Calculated properties

Mg2Pd3As2 (C2/m) by r²SCAN -> plasma frequency ωp 3.97 eV, r.m.s. Fermi speed 5.41 ×10⁵ m/s, ρλ 17.9 ×10⁻¹⁶ Ω m², lowest plasma frequency ωp 3.13 eV, largest intraband plasma frequency 4.51 eV, resistivity–mean free path product along the best axis 13.9 ×10⁻¹⁶ Ω m²
Sc3IrCu2 (P-3m1) by r²SCAN -> plasma frequency ωp 4.11 eV, r.m.s. Fermi speed 4.24 ×10⁵ m/s, ρλ 12.9 ×10⁻¹⁶ Ω m², lowest plasma frequency ωp 3.84 eV, largest intraband plasma frequency 4.24 eV, resistivity–mean free path product along the best axis 12.0 ×10⁻¹⁶ Ω m²
tetragonal Mg₅Pt₄Ag (P4/mmm, #123) by r²SCAN -> plasma frequency ωp 6.55 eV, r.m.s. Fermi speed 10.8 ×10⁵ m/s, ρλ 13.5 ×10⁻¹⁶ Ω m², lowest plasma frequency ωp 5.80 eV, largest intraband plasma frequency 7.83 eV, resistivity–mean free path product along the best axis 11.0 ×10⁻¹⁶ Ω m²
Mg5Pd4Al (P4/mmm) by r²SCAN -> plasma frequency ωp 5.77 eV, r.m.s. Fermi speed 8.48 ×10⁵ m/s, ρλ 13.2 ×10⁻¹⁶ Ω m², lowest plasma frequency ωp 5.60 eV, largest intraband plasma frequency 5.85 eV, resistivity–mean free path product along the best axis 12.0 ×10⁻¹⁶ Ω m²
tetragonal BaSrIn₂ (P4/mmm, #123) by r²SCAN -> plasma frequency ωp 4.52 eV, r.m.s. Fermi speed 7.65 ×10⁵ m/s, ρλ 18.9 ×10⁻¹⁶ Ω m², lowest plasma frequency ωp 3.20 eV, largest intraband plasma frequency 5.06 eV, resistivity–mean free path product along the best axis 14.8 ×10⁻¹⁶ Ω m²
cubic BiMn₆O₈(PO₄) (F4̄3m, #216) by r2SCAN+U -> plasma frequency ωp 1.40 eV, r.m.s. Fermi speed 1.89 ×10⁵ m/s, ρλ 50.0 ×10⁻¹⁶ Ω m², transport spin polarization Pt 100 %
La6PdIn3 (P21/m) by r²SCAN -> plasma frequency ωp 1.52 eV, r.m.s. Fermi speed 1.74 ×10⁵ m/s, ρλ 40.7 ×10⁻¹⁶ Ω m², lowest plasma frequency ωp 1.41 eV, largest intraband plasma frequency 1.63 eV, resistivity–mean free path product along the best axis 35.4 ×10⁻¹⁶ Ω m²
monoclinic Ca₃Pd₇P₄ (C2/m, #12) by r²SCAN -> plasma frequency ωp 2.73 eV, r.m.s. Fermi speed 3.30 ×10⁵ m/s, ρλ 23.6 ×10⁻¹⁶ Ω m², lowest plasma frequency ωp 2.04 eV, largest intraband plasma frequency 3.44 eV, resistivity–mean free path product along the best axis 15.0 ×10⁻¹⁶ Ω m²
tetragonal Mg₂PtIn₈ (P4/mmm, #123) by r²SCAN -> plasma frequency ωp 6.53 eV, r.m.s. Fermi speed 10.4 ×10⁵ m/s, ρλ 12.7 ×10⁻¹⁶ Ω m², lowest plasma frequency ωp 5.60 eV, largest intraband plasma frequency 6.95 eV, resistivity–mean free path product along the best axis 11.6 ×10⁻¹⁶ Ω m²
tetragonal YNiPdGe₂ (I4̄m2, #119) by r²SCAN -> plasma frequency ωp 5.07 eV, r.m.s. Fermi speed 5.29 ×10⁵ m/s, ρλ 11.1 ×10⁻¹⁶ Ω m², lowest plasma frequency ωp 4.39 eV, largest intraband plasma frequency 6.21 eV, resistivity–mean free path product along the best axis 8.06 ×10⁻¹⁶ Ω m²
MgCu5 (C2/m) by r²SCAN -> plasma frequency ωp 7.93 eV, r.m.s. Fermi speed 10.2 ×10⁵ m/s, ρλ 8.23 ×10⁻¹⁶ Ω m², lowest plasma frequency ωp 7.43 eV, largest intraband plasma frequency 8.41 eV, resistivity–mean free path product along the best axis 7.43 ×10⁻¹⁶ Ω m²
CrMn4Co10Ge5 (R-3m) by r²SCAN -> plasma frequency ωp 3.13 eV, r.m.s. Fermi speed 3.86 ×10⁵ m/s, ρλ 21.2 ×10⁻¹⁶ Ω m², lowest plasma frequency ωp 2.34 eV, largest intraband plasma frequency 3.46 eV, resistivity–mean free path product along the best axis 17.2 ×10⁻¹⁶ Ω m²
hexagonal Mg₅In (P6̄2m, #189) by r²SCAN -> plasma frequency ωp 7.09 eV, r.m.s. Fermi speed 9.67 ×10⁵ m/s, ρλ 10.3 ×10⁻¹⁶ Ω m², lowest plasma frequency ωp 6.78 eV, largest intraband plasma frequency 7.23 eV, resistivity–mean free path product along the best axis 10.2 ×10⁻¹⁶ Ω m²
orthorhombic SrMgIn (Pnma, #62) by r²SCAN -> plasma frequency ωp 2.95 eV, r.m.s. Fermi speed 3.70 ×10⁵ m/s, ρλ 22.9 ×10⁻¹⁶ Ω m², lowest plasma frequency ωp 2.41 eV, largest intraband plasma frequency 3.63 eV, resistivity–mean free path product along the best axis 16.0 ×10⁻¹⁶ Ω m²
Sr2CaPt7Al2 (R-3m) by r²SCAN -> plasma frequency ωp 3.16 eV, r.m.s. Fermi speed 4.45 ×10⁵ m/s, ρλ 23.5 ×10⁻¹⁶ Ω m², lowest plasma frequency ωp 2.80 eV, largest intraband plasma frequency 3.79 eV, resistivity–mean free path product along the best axis 16.7 ×10⁻¹⁶ Ω m²
monoclinic Sr₃Pd₄Al₇ (C2/m, #12) by r²SCAN -> plasma frequency ωp 3.58 eV, r.m.s. Fermi speed 4.99 ×10⁵ m/s, ρλ 21.2 ×10⁻¹⁶ Ω m², lowest plasma frequency ωp 2.75 eV, largest intraband plasma frequency 4.28 eV, resistivity–mean free path product along the best axis 15.3 ×10⁻¹⁶ Ω m²
Sc2MgZr5 (Amm2) by r²SCAN -> plasma frequency ωp 2.14 eV, r.m.s. Fermi speed 1.81 ×10⁵ m/s, ρλ 21.4 ×10⁻¹⁶ Ω m², lowest plasma frequency ωp 1.97 eV, largest intraband plasma frequency 2.39 eV, resistivity–mean free path product along the best axis 17.1 ×10⁻¹⁶ Ω m²
cubic IrGaGe (F4̄3m, #216) by r²SCAN -> plasma frequency ωp 7.11 eV, r.m.s. Fermi speed 7.66 ×10⁵ m/s, ρλ 7.86 ×10⁻¹⁶ Ω m²
cubic Pa₂Ru₆P (Fm3̄m, #225) by r²SCAN -> plasma frequency ωp 4.87 eV, r.m.s. Fermi speed 5.55 ×10⁵ m/s, ρλ 11.9 ×10⁻¹⁶ Ω m²
orthorhombic La₂Mg₄RhPd (Amm2, #38) by r²SCAN -> plasma frequency ωp 3.30 eV, r.m.s. Fermi speed 4.08 ×10⁵ m/s, ρλ 19.5 ×10⁻¹⁶ Ω m², lowest plasma frequency ωp 2.46 eV, largest intraband plasma frequency 3.98 eV, resistivity–mean free path product along the best axis 13.4 ×10⁻¹⁶ Ω m²
Mg2TiPd8 (C2/m) by r²SCAN -> plasma frequency ωp 3.04 eV, r.m.s. Fermi speed 3.08 ×10⁵ m/s, ρλ 20.0 ×10⁻¹⁶ Ω m², lowest plasma frequency ωp 2.40 eV, largest intraband plasma frequency 3.38 eV, resistivity–mean free path product along the best axis 17.6 ×10⁻¹⁶ Ω m²
tetragonal La₂TaIr₄Si₃ (P4̄m2, #115) by r²SCAN -> plasma frequency ωp 2.38 eV, r.m.s. Fermi speed 2.26 ×10⁵ m/s, ρλ 25.0 ×10⁻¹⁶ Ω m², lowest plasma frequency ωp 1.28 eV, largest intraband plasma frequency 2.78 eV, resistivity–mean free path product along the best axis 19.6 ×10⁻¹⁶ Ω m²
hexagonal MgHfZn₄ (P6/mmm, #191) by r²SCAN -> plasma frequency ωp 5.64 eV, r.m.s. Fermi speed 8.67 ×10⁵ m/s, ρλ 13.6 ×10⁻¹⁶ Ω m², lowest plasma frequency ωp 5.49 eV, largest intraband plasma frequency 5.93 eV, resistivity–mean free path product along the best axis 12.9 ×10⁻¹⁶ Ω m²
orthorhombic LaPdAu₂ (Pmmn, #59) by r²SCAN -> plasma frequency ωp 4.23 eV, r.m.s. Fermi speed 6.45 ×10⁵ m/s, ρλ 19.1 ×10⁻¹⁶ Ω m², lowest plasma frequency ωp 3.62 eV, largest intraband plasma frequency 4.75 eV, resistivity–mean free path product along the best axis 17.2 ×10⁻¹⁶ Ω m²